gaseous SbCl2(SMe)⁻, doublet, anion of: dichloro(methanethiolato)antimony; ωB97X-D3(BJ); shortest Sb–Cl bond length (central atom to ligand) 2.574 Å; maximum centre-to-ligand Sb–Cl distance 2.616 Å; internuclear separation R(Sb–S) 2.415 Å; angle Cl-Sb-Cl 175 °; smallest angle subtended at antimony by its chlorine and sulfur neighbours 82 °; max. bond angle Cl-Sb-S 93 °
gaseous SbCl2(SMe)⁺, doublet, cation of: dichloro(methanethiolato)antimony; ωB97X-D3(BJ); shortest Sb–Cl bond length (central atom to ligand) 2.287 Å; maximum centre-to-ligand Sb–Cl distance 2.295 Å; internuclear separation R(Sb–S) 2.579 Å; angle Cl-Sb-Cl 98 °; smallest angle subtended at antimony by its chlorine and sulfur neighbours 86 °; max. bond angle Cl-Sb-S 93 °
gaseous SbCl2(NCO)⁻, doublet, anion of: dichloro(isocyanato)antimony; ωB97X-D3(BJ); shortest Sb–Cl bond length (central atom to ligand) 2.559 Å; maximum centre-to-ligand Sb–Cl distance 2.591 Å; internuclear separation R(Sb–N) 2.044 Å; angle Cl-Sb-Cl 175 °; smallest angle subtended at antimony by its chlorine and nitrogen neighbours 87 °; max. bond angle Cl-Sb-N 88 °
gaseous SbCl2I⁺, doublet, cation of: dichloroiodoantimony; ωB97X-D3(BJ); shortest Sb–Cl bond length (central atom to ligand) 2.266 Å; maximum centre-to-ligand Sb–Cl distance 2.350 Å; internuclear separation R(Sb–I) 2.769 Å; angle Cl-Sb-Cl 98 °; smallest angle subtended at antimony by its chlorine and iodine neighbours 71 °; max. bond angle Cl-Sb-I 97 °